Computed values

- regular Si-Si bond with added S near the interface of nitrided SiO2 on Si(001), d_int = 1.2 Å (in Si, from interface #1): r2SCAN meta-GGA (remark: one site in one model; not checked against measurements) binding energy (positive if bound) relative to a free S atom (charge 0 before and after) 3.41 eV, binding energy (positive if bound) relative to a free S atom (Fermi level at the VBM of Si) 3.41 eV, binding energy (positive if bound) relative to a free S atom (Fermi level at mid-gap of Si) 3.41 eV, binding energy (positive if bound) relative to a free S atom (Fermi level at the CBM of Si) 3.41 eV
- S-decorated O vacancy near the interface of amorphous SiO2 on amorphous InGaZnO4 (interface model 2), depth in a-SiO2 = 0.4 Å, relative to interface 1: r2SCAN meta-GGA (remark: one site in one model; includes a wider rearrangement of the stack; not checked against measurements) binding energy (positive if bound) relative to a free S atom (charge +2 before and after) 3.45 eV, binding energy (positive if bound) relative to a free S atom (charge +1 before and after) 3.89 eV, binding energy (positive if bound) relative to a free S atom (charge 0 before and after) 4.45 eV, binding energy (positive if bound) relative to a free S atom (Fermi level at the VBM of amorphous InGaZnO4) 3.45 eV, binding energy (positive if bound) relative to a free S atom (Fermi level at mid-gap of amorphous InGaZnO4) 4.45 eV, binding energy (positive if bound) relative to a free S atom (Fermi level at the CBM of amorphous InGaZnO4) 4.45 eV
- Si dangling bond (back-bonded to one Ge, one O and one Si) with added S near the interface between HfO2/SiO2 and Si0.75Ge0.25(001) strained to the Si lattice, distance into Si0.75Ge0.25 from interface 1: 0.6 Å (upper (001) face of Si0.75Ge0.25, SiO2 overlayer): HISS (remark: one site in one model; the site was built around H, so may be tight; a lower structure may be missing; not checked against measurements) binding energy (positive if bound) relative to a free S atom (charge 0 before and after) 3.35 eV, binding energy (positive if bound) relative to a free S atom (charge -1 before and after) 4.40 eV, binding energy (positive if bound) relative to a free S atom (Fermi level at mid-gap of Si0.75Ge0.25) 3.55 eV, binding energy (positive if bound) relative to a free S atom (Fermi level at the CBM of Si0.75Ge0.25) 4.13 eV
- O vacancy with added S near the amorphous Al2O3/amorphous InGaZnO4 interface, depth in a-InGaZnO4 = 2.4 Å, relative to interface 1: HISS (remark: one site in one model; not checked against measurements) binding energy (positive if bound) relative to a free S atom (charge +1 before and after) 3.31 eV, binding energy (positive if bound) relative to a free S atom (charge 0 before and after) 5.00 eV, binding energy (positive if bound) relative to a free S atom (Fermi level at the CBM of amorphous InGaZnO4) 5.00 eV